According to DFT-r2SCAN, BeHgSb$_{4}$Si$_{2}$ [I$\bar{4}$] has a magnetization M of 0.0 μB/atom. According to DFT-r2SCAN, SiTe [Pnma] has a magnetization M of 0.0 μB/atom. According to r2SCAN+rVV10, KTlGeS3 [C2/m, #12] has a magnetization M of 0.0 μB/atom. According to DFT-r2SCAN, CaNb$_{4}$O$_{8}$ [Cm] has a magnetization M of 0.0 μB/atom. At the DFT-r2SCAN level, Fe$_{2}$Rh$_{5}$Si [Pbam] shows a magnetization M of 1.2 μB/atom. At the DFT-HSE06 level, Ag$_{2}$GeSe$_{4}$Sr [I222] shows a magnetization M of 0.0 μB/atom. At the r2SCAN+rVV10 level, AgInGeS4 [I-4, #82] shows a magnetization M of 0.0 μB/atom. According to DFT-HSE06, GeLi$_{2}$PbS$_{4}$ [I$\bar{4}$2m] has a magnetization M of 0.0 μB/atom. At the r2SCAN+U level, MoO$_{4}$W [Cmmm] shows a magnetization M of 0.7 μB/atom. According to DFT-r2SCAN, Sr3AlAs3 [Cmce] has a magnetization M of 0.0 μB/atom. According to DFT-r2SCAN, ClCu$_{6}$O$_{8}$Y [Fm$\bar{3}$m] has a magnetization M of 0.1 μB/atom. According to DFT-r2SCAN, CuGa$_{4}$Zn [P4/mmm] has a magnetization M of 0.0 μB/atom. At the r2SCAN+rVV10 level, Pd$_{2}$Zr [I4/mmm] shows a magnetization M of 0.0 μB/atom. According to DFT-r2SCAN, FeMn$_{6}$Rh [P4/mmm] has a magnetization M of 1.1 μB/atom. According to DFT-r2SCAN, LaRhI [P-3m1] has a magnetization M of 0.0 μB/atom. According to r2SCAN+rVV10, Cs3SbS3 [P213] has a magnetization M of 0.0 μB/atom. At the r2SCAN+rVV10 level, Br$_{2}$Sr$_{2}$Te [P$\bar{3}$m1] shows a magnetization M of 0.0 μB/atom. According to r2SCAN+U, NiO$_{9}$Se$_{3}$Sr$_{2}$ [P$\bar{1}$] has a magnetization M of 0.0 μB/atom. At the DFT-r2SCAN level, calcite-type CCdO$_{3}$ shows a magnetization M of 0.0 μB/atom. According to DFT-r2SCAN, CCo$_{6}$Zr$_{2}$ [Fm$\bar{3}$m] has a magnetization M of 0.2 μB/atom. At the r2SCAN+U level, ClFeLiMoO$_{4}$ [P2$_{1}$/m] shows a magnetization M of 0.0 μB/atom. At the r2SCAN+rVV10 level, Cu2TiSe3 [C2/m] shows a magnetization M of 0.0 μB/atom. At the DFT-r2SCAN level, AgDyO$_{2}$ [R$\bar{3}$m] (remark: 4f moments left out) shows a magnetization M of 0.0 μB/atom. According to DFT-r2SCAN, MgSb2O6 [P42/mnm] has a magnetization M of 0.0 μB/atom.